crystal	symmetry	system	theory	remark	highest zone-center phonon frequency [cm⁻¹]
Hg$_{3}$S$_{2}$Te	P3m1	-	Stillinger-Weber (force field)	without LO-TO splitting	338
Cu$_{2}$LaLuO$_{2}$Se$_{2}$	P4mm	-2% equibiaxial strain in (100)	r2SCAN+D4	without LO-TO splitting	512
NbW3CN3	Amm2	-	GGA-PBEsol	without LO-TO splitting	667
Ti7TaC4	R3m	-	GFN1-xTB (tight binding)	without LO-TO splitting	654